* monoclinic Y5ScPt6 (C2/m, No. 12), V_Y[0] defect (next to 8 Pt, 2 Sc and 4 Y), 24-atom supercell, referenced to the pure elements: DFT-PBEsol formation energy 2.1 eV
* tetragonal MgLa2Cu4Si3 (P-4m2, No. 115): r²SCAN+SOC density of states within about 0.4 eV of the Fermi level 0.418 states/eV per atom
* hexagonal Pt2Pd7 (P-62m, No. 189), Pt_Pd[0] defect (11-fold site), in the palladium-rich limit, using a cell of 27 atoms: DFT-PBEsol formation energy -0.3 eV
* cubic V3Mo (Fm-3m, No. 225), (110) slab, 4.2 Å thick film: r²SCAN+SOC density of states within about 0.2 eV of the Fermi level 1.579 states/eV per atom
* monoclinic Y3Cu2Zn4 (C2/m, No. 12), (001) slab, 22.7 Å thick film: r²SCAN+SOC (remark: doubtful: it includes the strain energy of another functional's geometry) surface energy 1.1 J/m2
* rhombohedral cadmium metastannate, Be_Sn defect, 1 out of 8: TASK net spin moment of the cell 2 μB, largest spin moment on one atom 0.497 μB
* tetragonal WMnPd14 (P4/mmm, No. 123), V_Pd[0] defect (site 2 of 5), 32-atom supercell, referenced to the pure elements: DFT-r2SCAN formation energy 1.5 eV
* Sc3Hf4Zr4 (Immm), (001) surface, 17.4 Å film: HSE03 density of states within about 0.2 eV of the Fermi level 1.030 states/eV per atom
* LaHCl2 (R3m): rVV10 lattice constant a 4.071 Å, lattice constant c 19.02 Å
* In5P2AsSb2 (Imm2), (100) surface, 8.7 Å film: DFT (LDA) computed smallest direct gap 0.887 eV
* Bi2Se3O10 (C2/c), Mn substituting for Se (3-fold site), 1 in 6: DFT-HSE06 computed widest gap near the Fermi level 3.175 eV, computed gap between filled and empty levels 3.175 eV, net spin moment of the cell 3 μB, largest spin moment on one atom 2.629 μB
* ScFeAl5 (P4/mmm), Mo substituting for Fe, 1 in 4: optB88-vdW (remark: doubtful: it includes the strain energy of another functional's geometry) substitution energy 1.6 eV
* tetragonal Sr3Ca4 (I4/mmm, No. 139): WC computed band gap 0.0 eV
* orthorhombic MgZnS2 (Pmc2_1, No. 26), (010) slab, 13.5 Å thick film: DFT-HSE06 electron affinity 2.9 eV
* trigonal FeCo5 (P-3m1, No. 164), (10-10) slab, 10.2 Å thick film: DFT-PBEsol (remark: doubtful: the cells may differ in a second way, such as a distortion that only some of them made, so their differences needn't come from the stated change) surface energy 2.7 J/m2
* VIr8 (I4/mmm), (110) surface, 11.4 Å film: DFT-r2SCAN computed band gap 0.0 eV
* trigonal InB2P2As (P3m1, No. 156), Se_As defect, 1 out of 4: optB88-vdW (remark: doubtful: it includes the strain energy of another functional's geometry) substitution energy 1.1 eV
* tetragonal Y5InTe4 (I4/m, No. 87), (100) slab, 9.6 Å thick film: DFT-PBEsol surface energy 0.8 J/m2
* orthorhombic AgCuBiO4 (Imma, No. 74), Bi_Cu[0] defect, calculated in a cell of 28 atoms: PBEsol+DMFT largest lasting moment of a d shell in the paramagnet 0.823 μB, largest instantaneous moment of a d shell 0.935 μB
* fluorite protactinium(IV) oxide, Gd_Pa defect, 1 out of 8: DFT-HSE06 density of states within about 0.4 eV of the Fermi level 0.004 states/eV per atom, net spin moment of the cell 1 μB, largest spin moment on one atom 6.913 μB
* Pd7CuP2 (I4/mmm), (100) surface, 7.8 Å film: BEEF-vdW computed band gap 0.0 eV
* monoclinic InGa4AsSb4 (Cm, No. 8), V_Ga[0] defect (next to 1 As and 3 Sb), calculated in a cell of 30 atoms: GAM computed gap between filled and empty levels 0.000 eV
* Ir4Pt5 (I4/mmm), neutral Pt vacancy (next to 6 Ir and 6 Pt), 27-atom cell, Ir-rich: rev-vdW-DF2 (remark: doubtful: it includes the strain energy of another functional's geometry) formation energy 1.2 eV
* tetragonal LaPtPdGa2 (P4/nmm, No. 129), (100) slab, 6.5 Å thick film: DFT-HSE06 work function 3.7 eV
* monoclinic LaLuNb2O8 (P2, No. 3), Cl_O defect (site 1 of 4), 1 out of 16: r²SCAN-L (remark: doubtful: the cells may differ in a second way, such as a distortion that only some of them made, so their differences needn't come from the stated change) computed widest gap near the Fermi level 2.918 eV, computed gap between filled and empty levels 0.695 eV
* monoclinic Sr4RhAg2 (C2/m, No. 12): DFT-r2SCAN formation energy -0.2 eV/atom
* hexagonal MgYCu (P-62m, No. 189), Lu_Y defect, 11.1% Lu-doped: DFT (LDA) density of states within about 0.4 eV of the Fermi level 0.859 states/eV per atom
* triclinic Ga2Al2NP3 (P1, No. 1), V_Ga[0] defect (next to 4 P), calculated in a cell of 32 atoms: DFT-HSE06 computed widest gap near the Fermi level 0.452 eV, computed gap between filled and empty levels 0.000 eV
* tetragonal NbMo3Al4 (I4mm, No. 107): r²SCAN+SOC density of states within about 0.4 eV of the Fermi level 0.607 states/eV per atom, energy of mixing from MoAl and NbAl in the P4/nmm structure 11.09 meV/atom
* rhombohedral La2RuAlO6 (R-3, No. 148), (11-20) slab, 5.5 Å thick film: DFT-r2SCAN ionization potential 5.0 eV
* tetragonal Hf4CuP (P4/mcc, No. 124), Zn_Cu defect, 1 out of 4: DFT-PBEsol density of states within about 0.4 eV of the Fermi level 0.802 states/eV per atom
* FeCo4Ni8 (C2/m): BEEF-vdW (remark: doubtful: it includes the strain energy of another functional's geometry) formation energy 0.0 eV/atom